Crystal & Space group & Case & Functional & Calculated widest gap in the density of states around E$_{F}$ [eV] & Calculated occupied-unoccupied gap [eV] \\
\hline
Ga$_{5}$AlN$_{2}$P$_{4}$ & Cm & neutral P-on-Ga antisite defect (site 5 of 5), periodic cell with 36 atoms & HSE03 & 0.599 & 0.599 \\
Ge$_{8}$S$_{3}$Se$_{5}$ & Pm & - & SOGGA & 0.845 & 0.845 \\